PET-MAD-S 1.6 (machine-learned potential) predicts that BiGaN₂ (R3̄m) has a formation energy from the elements of 0.5 eV per atom.